DFT results

compound  space group  system  functional  remark  result
diamond cubic Si  -  F-In pair (F(i)–In(Si)), charge 0, atom: In with 1 F at 2.16 Å and 3 Si at 2.48 to 2.50 Å, part of the defect  HSE06 ΔSCF on r2SCAN geometries  such values missed their lab check, which had only other elements; one k-point can split like atoms by about 0.3 eV  In 3d core-level binding energy shift relative to substitutional In on the Si site in charge state -1 0.95 eV
gas-phase reaction NbF5(OMe2) → NbF5 + Me2O  -  -  a collision-limit estimate on ωB97M-V//PBE0-D3(BJ)  not checked against measurements  upper limit of log10 k∞ (k∞ in s⁻¹) at 200 °C 7.0; upper limit of log10 k∞ (k∞ in s⁻¹) at 300 °C 8.8; upper limit of log10 k∞ (k∞ in s⁻¹) at 400 °C 10.1
gas-phase dissociation HfCpH3 → HfH3 + Cp  -  -  B2GP-PLYP-D3(BJ)//ωB97X-D3(BJ)  not checked against measurements  bond strength (BDE, 0 K) 5.12 eV
Al(CH3)Br* dissociation to Al(CH3)* + Br* at the (111) surface of molybdenum  -  -  rev-vdW-DF2  -  d(Al–Br) at the transition state for the bond being cleaved 3.84 angstrom; TS imaginary mode frequency with a frozen slab (absolute value) 34 1/cm; Q_ads^TS (Bader, net) -0.23 e; ZPE(TS) − ZPE(reactant state) -0.01 eV
loss of one H atom from adsorbed CH3CHCH to the surface, forming CH2CHCH* and H*, on Si-terminated CoSi2(111)  -  -  optB88-vdW//rev-vdW-DF2  the same calculation in rev-vdW-DF2 missed its lab check  intrinsic activation energy of the surface step, from the adsorbed reactant 1.26 eV
a-InGaZnO (In:Ga:Zn = 1:1:2)  -  Ga atom (neighbours O at 1.79, 1.81 and 1.82 Å; nearest metal In at 2.85 Å; 1.85 Å from the defect) with the most spin in its sphere at an O vacancy (charge +1; the missing O was bonded to 1 In and 2 Ga; nearest metals Ga at 1.8 Å, In at 2.3 Å, Ga at 3.0 Å, Zn at 3.1 Å and Ga at 3.4 Å)  LAK on r2SCAN geometries  a learned potential made the glass; it may ionize in a larger cell; this form is never the stable one in HSE06  s-like net spin within the atom's PAW radius 0.058 electrons; np↑ − np↓ within the atomic PAW sphere 0.067 electrons; d component of the site-projected spin magnetisation (PAW sphere) 0.011 electrons
ligand loss from Ir(acac)(CH3C(O)CC(CH3)O)* to give Ir(acac)* and CH3C(O)CC(CH3)O* on Ir(111)  -  acac: acetylacetonate  optB88-vdW//rev-vdW-DF2  this method puts whole depositions too far uphill  ΔE of reaction with adsorbates at infinite separation 0.21 eV
amorphous In-Ga-Zn oxide (In:Ga:Zn = 3:2:1)  -  In atom (with a share of the trapped electrons; neighbours O at 2.08, 2.20 and 2.32 Å; nearest metal In at 3.14 Å; 1.65 Å from the defect) at an O vacancy (charge 0; the missing O was bonded to 2 In and 1 Ga; nearest metals In at 1.7 Å, In at 1.8 Å, Ga at 2.4 Å, In at 3.0 Å and Ga at 3.4 Å)  r2SCAN ΔSCF  not checked against measurements; a learned potential made the glass  indium 3d core-level binding energy minus its mean value in the film without defects -0.63 eV
loss of one H atom from adsorbed SiHF3 to the surface, forming SiF3* and H*, on Si-terminated Mo5Si3(110)  -  -  rev-vdW-DF2  this method missed its lab check; the saddle is mainly another motion than the bond's breaking  intrinsic activation energy of the surface step, from the adsorbed reactant 0.17 eV; ETS relative to the gas-phase reactant -0.06 eV
non-crystalline InGaZnO4  -  O atom (neighbours Ga at 1.90 Å (which has 3 O), Ga at 1.94 Å (4 O), Zn at 2.12 Å (3 O), In at 2.27 Å (6 O); 2.58 Å from the defect) at an O vacancy holding two H (charge 0; as two H on metals; the missing O was bonded to 2 Ga and 1 Zn; nearest metals Ga at 1.7 Å, Ga at 1.9 Å, Zn at 2.0 Å, Zn at 3.8 Å and In at 3.9 Å)  r2SCAN ΔSCF  not checked against measurements; a learned potential made the glass  oxygen 1s core-level binding energy minus its mean value in the film without defects 0.62 eV
gaseous Al(iPr)2  -  name: diisopropylaluminium  ωB97X-D3(BJ)  -  Al–C interatomic distance (central atom to ligand) 1.996 angstrom; bond angle ∠(C–Al–C) 115 degrees
gaseous Sn(NH2)4⁺  -  doublet, cation of: tetraamidotin  ωB97X-D3(BJ)  -  shortest Sn–N bond length (central atom to ligand) 1.964 angstrom; maximum Sn–N distance (central atom to ligand) 2.240 angstrom; minimum bond angle θ(N–Sn–N) 95 degrees; maximum N-Sn-N angle 121 degrees
amorphous TiO2 surface bearing 4.1 OH groups per nm²  -  reaction O-[C6H11]* + Ru(EtCp)2 → O-Ru(EtCp)* + [C6H11]EtCp (Ru(EtCp)2 = bis(ethylcyclopentadienyl)ruthenium) at a full inhibitor layer of 3-hexyne (bound by hexyne + H* → C6H11*; 2.7 per nm²), less one molecule per cell,, 1.46 nm² cell  HSE06-D3(BJ)//r2SCAN+rVV10  not checked against measurements; an unconfirmed saddle; one patch of a glass that a learned potential made  ΔETS (vs. separated reactants) 1.52 eV; activation energy from the adsorbed state 2.70 eV
a-InGaZnO (In:Ga:Zn = 2:1:2)  -  O atom (bonded to 1 In, 1 Ga and 2 Zn; 3.40 Å from the defect) at an O vacancy (charge 0; the missing O was bonded to 1 In, 1 Ga and 1 Zn; nearest metals Ga at 1.5 Å, Zn at 1.6 Å, In at 2.2 Å, Zn at 3.3 Å and Zn at 3.4 Å)  r2SCAN  such values missed their lab check; a learned potential made the glass  ¹⁷O NMR quadrupolar coupling parameter C_Q 1.67 MHz; EFG tensor asymmetry 0.89
bare Ru(0001)  -  tetrakis(ethylmethylamido)hafnium adsorbed on a full inhibitor layer of acetic acid (bound by AcOH → C2H3O2* + ½ H2; 7.6 per nm²), 1.57 nm² cell, gas at 10 Pa  transition-state theory on rev-vdW-DF2//r2SCAN+rVV10  not checked against measurements; the inhibitors move aside, over an unknown barrier; with estimated vibrations  log₁₀ of the equilibrium fractional surface coverage of the undissociated molecule at 250 °C, reactions excluded -11.8
TiSi  Pnma  free-standing 0.85 nm diameter [010] nanowire, 14 atoms per repeat, as Ti7Si7  PBEsol on rescaled r2SCAN geometries  -  maximum atomic magnetic moment 1.23 Bohr magnetons; lowest signed atom-resolved magnetic moment (positive along the largest moment) -0.02 Bohr magnetons; sum of local magnetic moments per 14-atom cell 2.71 Bohr magnetons
gaseous RuMe(CO)2  -  name: dicarbonyl(methyl)ruthenium  binary-encounter-Bethe (BEB) theory on Hartree-Fock orbitals with an ωB97M-V threshold  not checked against measurements; Hartree-Fock's electronic state may differ from DFT's  total electron ionization cross section at 70 eV 13.3 Å²; total electron ionization cross section at 100 eV 13.4 Å²; total electron ionization cross section at 200 eV 11.1 Å²; total electron ionization cross section at 500 eV 6.81 Å²; total electron ionization cross section at 1000 eV 4.20 Å²
interstitial H in amorphous In-Zn oxide (In:Zn = 2:1)  -  168-atom sample no. 7, Fermi level at the conduction band minimum, against ½H2  HSE06  a learned potential made the glass; the activation energy is too high, to judge by measurements  formation plus migration energy for long-range diffusion, from the lowest-energy site, charge state +1 -0.08 eV
ScAl  Pm-3m  H migration by the interstitial mechanism, at the highest saddle for diffusion in three dimensions, H next to 2 Sc and 1 Al  r2SCAN  rough, from a coarse k-mesh  relaxation volume 3.8 Å3
glassy Si2N2O  -  one Kr atom, at one cell's bottleneck, in a ring of 6 Si, 5 N and 1 O atoms, centred 1.81 Å from the nearest atom of the undisturbed glass, closest contact Kr to N 2.46 Å  transition-state theory on r2SCAN+rVV10  not checked against measurements; a learned potential made the glass; uncertain by an order of magnitude or more; a real film may be far more permeable  cell-specific log10 permeability (mol/(m s Pa), dilute gas, T = 25 °C) -115.7; cell-specific log10 permeability (mol/(m s Pa), dilute gas, T = 200 °C) -78.4; cell-specific log10 permeability (mol/(m s Pa), dilute gas, T = 400 °C) -59.5; cell-specific log10 permeability (mol/(m s Pa), dilute gas, T = 900 °C) -40.4
dissociative electron ionisation of an isolated NClBr molecule into NBr⁺, atomic chlorine and 2 outgoing electrons  -  -  PBE0-D3(BJ)//ωB97X-D3(BJ)  not checked against measurements  minimum energy thermochemically required for the reaction at 0 K 12.74 eV
surface reaction CH2NH2_ads → CH2NH_ads + H_ads on NiAl(110), Al/Ni termination  -  -  harmonic transition-state theory on optB88-vdW//rev-vdW-DF2  the same calculation in rev-vdW-DF2 missed its lab check on barriers  log10(kf/s⁻¹) at 200 °C 4.0; log10(kf/s⁻¹) at 300 °C 5.6; log10(kf/s⁻¹) at 400 °C 6.7; log10 kb (s⁻¹ per site, unit coverages) at 300 °C 4.8
MFM capacitor at V = 0 (film: Pca21 Hf0.5Zr0.5O2 (001), both electrodes: W (110))  -  8 cation planes thick, ordered alloy, bcc W strained to fit the film, abrupt single-domain model, polarization counted from cubic fluorite, with W in place of all the outermost cations and 1 O added for each outermost cation at its top interface, polarized away from the top interface  RPBE on r2SCAN+rVV10 geometries  the same calculation in HSE06 missed its lab check; the film became distorted at an interface  conduction-band offset from the electrode Fermi level (P away from the interface) 2.04 eV; electron SBH at the interface on the head side of the polarization vector 1.80 eV; hole barrier Φh at the interface with negative bound polarization charge 2.16 eV; hole barrier height for polarization directed toward the interface 2.39 eV
gaseous Se(OH)(OMe)  -  name: hydroxo(methoxo)selenium  ωB97X-D3(BJ)  -  Hirshfeld atomic charge of Se 0.22 e; Hirshfeld partial charge of the OH fragment -0.10 e; charge on the MeO ligand from Hirshfeld population analysis -0.12 e
amorphous In-Ga-Zn oxide (In:Ga:Zn = 1:4:1)  -  O atom (bonded to 2 In, 1 Ga and 1 Zn; to 1 In, 1 Ga and 1 Zn without the defect; 2.54 Å from the defect) at an O vacancy holding one H (charge -1; as H on metal; the missing O was bonded to 1 In and 2 Ga; nearest metals Ga at 1.5 Å, In at 1.6 Å, Ga at 2.3 Å, Ga at 3.3 Å and Zn at 3.6 Å)  LAK on r2SCAN geometries  such values missed their lab check; a learned potential made the glass; metals trap two of the electrons, and in HSE06 such forms are almost never as stable as charge +1  ¹⁷O NMR quadrupolar coupling parameter C_Q -3.82 MHz
SiH3I + SiH4 → Si2H6 + HI (silylation, gas phase)  -  -  ωB97M-V//ωB97X-D3(BJ)  -  κ_Eck at 100 °C for the highest-lying TS 1.5; κ_Eck at 200 °C for the highest-lying TS 1.3; κ_Eck at 300 °C for the highest-lying TS 1.2; κ_Eck at 400 °C for the highest-lying TS 1.1
C  Fd-3m  interstitial Mg, charge +2, no free-carrier scattering, 1e20 defects/cm³  PBEsol (partly with r2SCAN force constants) + T-matrix and Boltzmann transport  the same calculation in r2SCAN missed its lab check on dopants that give free carriers; from a small supercell, whose images affect the defect strongly  phonon thermal conductivity at room temperature including only the defect's force-constant perturbation and not its mass 666 W m-1 K-1
RuCpEt(CO)2 adsorbed on Si0.5Ge0.5(100)-(2×1), with one H on each dimer atom  -  coverage 0.82 per nm², intact  HSE06-D3//r2SCAN+rVV10  not checked against measurements; one random arrangement of the alloy  electronic adsorption energy ΔE_ads, exothermic negative -0.66 eV
a-SiC:H (42 at.% H, Si40C44H60)  -  one CO molecule, at one cell's lowest site, centred 2.08 Å from the nearest atom of the undisturbed glass, closest contact C to H 2.01 Å, at rest  r2SCAN+rVV10  the glass is a bond-switching model; for the intact gas, which may also react with the glass  net Bader charge on the molecule -0.07 e; bond length r of the molecule 1.140 angstrom; maximum displacement d_max of any glass atom 0.18 angstrom; distortion energy of the glass matrix 0.11 eV
monoclinic HfO2  P21/c  P on O's site, charge +2, spin 1/2, on the O site with 3 Hf at a mean 2.08 Å, about C1 symmetry, nucleus: O with 3 Hf at 2.07 to 2.17 Å and 1 P at 2.36 Å, 2.36 Å from the atom with the most spin  DD-PBE0 on HSE06 geometries  this charge is never the stable one  ¹⁷O Fermi contact term -20.0 MHz; uniaxial hyperfine constant b of the oxygen-17 nucleus (A∥ = a + 2b) -8.87 MHz; quadrupolar coupling constant χ of oxygen-17 1.69 MHz; net spin within the atom's Voronoi cell 0.055 electrons
non-crystalline Ga-Zn oxide of metal composition Ga:Zn = 1:2  -  O atom (bonded to 2 Ga and 1 Zn; to 3 Ga without the defect; 2.84 Å from the defect) at an O vacancy holding one H (charge -1; as H on metal; the missing O was bonded to 2 Ga and 2 Zn; nearest metals Ga at 1.8 Å, Zn at 2.6 Å, Zn at 2.8 Å, Zn at 3.3 Å and Zn at 3.4 Å)  LAK on r2SCAN geometries  such values missed their lab check; a learned potential made the glass; metals trap two of the electrons, and in HSE06 such forms are almost never as stable as charge +1; includes a lasting rearrangement of the glass  ¹⁷O NMR quadrupolar coupling parameter C_Q 4.63 MHz
clean (111) surface of bixbyite In2O3  -  reaction In* + SiCl4(g) → [1 Si in In's place, with 1 Cl adsorbed]* + InCl3(g) at a top In atom (originally bonded to 5 O), 1.78 nm² cell  r2SCAN+rVV10  not checked against measurements  reaction energy of the conversion -1.85 eV